Task: estimate the r2SCAN result for the (010) surface of In11Ni6Pr5 [Cmmm] (outermost layer PrIn5, subsurface Ni).
Answer: work function φ 3.8 eV

Task: estimate the r2SCAN result for the hexagonal LaPt$_5$(10$\bar{1}$1) surface [P6/mmm, no. 191] (outermost layer half a plane of Pt, subsurface Pt and LaPt$_2$).
Answer: work function φ 4.7 eV

Task: estimate the r2SCAN result for the (110) surface of Sc2Ni2Sn [P4/mbm] (ending in Ni over Sc2Ni2).
Answer: work function φ 4.1 eV

Task: estimate the r2SCAN result for the tetragonal Zn$_2$SnSiAs$_4$(101) surface [I$\bar{4}$, no. 82] (outermost layer As, subsurface Zn).
Answer: work function φ 5.0 eV

Task: estimate the r2SCAN result for the cubic Ti$_2$C(110) surface [Fd$\bar{3}$m, no. 227] (outermost layer half a plane of Ti$_2$C, subsurface Ti$_2$C and Ti$_2$C).
Answer: work function φ 3.8 eV

Task: estimate the r2SCAN result for the (10-11) surface of HfNi3 [R-3m] (ending in half a plane of Ni over 2 Ni and Ni).
Answer: work function φ 4.6 eV

Q: What does r2SCAN give for the cubic Fe$_3$Pt(110) surface [Fm$\bar{3}$m, no. 225] (outermost layer Fe$_3$Pt, subsurface Fe$_3$Pt)?
A: The work function φ is 4.9 eV.

Q: What does r2SCAN give for the (01-12) surface of Sc2TeS [R3m] (ending in Te over Sc)?
A: The work function φ is 3.9 eV.

Task: estimate the r2SCAN result for the (101) surface of MoSi2-type Zr2Pd [I4/mmm] (ending in Pd over Zr).
Answer: work function φ 4.0 eV

Task: estimate the r2SCAN result for the triclinic Cu$_2$C$_3$S$_3$(110) surface [P$\bar{1}$, no. 2] (outermost layer half a plane of Cu, subsurface S).
Answer: work function φ 5.3 eV

Q: What does r2SCAN give for the cubic Y$_4$ON$_3$(210) surface [Pm$\bar{3}$m, no. 221] (outermost layer half a plane of Y$_2$N$_2$, subsurface Y$_2$ON)?
A: The work function φ is 2.2 eV.

Task: estimate the r2SCAN result for the tetragonal CuAgZn$_2$(001) surface [P4/mmm, no. 123] (outermost layer Zn, subsurface Cu).
Answer: work function φ 3.9 eV

Q: What does r2SCAN give for the tetragonal TiRu$_4$Al$_3$(001) surface [I4/mmm, no. 139] (outermost layer 2 Al, subsurface 2 Ru)?
A: The work function φ is 3.3 eV.

Task: estimate the r2SCAN result for the tetragonal Sc$_5$NiPd$_4$(001) surface [P4/mmm, no. 123] (outermost layer Sc, subsurface Pd, Sc and Ni).
Answer: work function φ 3.7 eV

Task: estimate the r2SCAN result for the (10-10) surface of SnNbS2 [P63/mmc] (ending in Nb over Sn2S4).
Answer: work function φ 4.1 eV

Task: estimate the r2SCAN result for the (100) surface of LiYbAs [Pnma] (ending in Yb over Yb).
Answer: work function φ 3.3 eV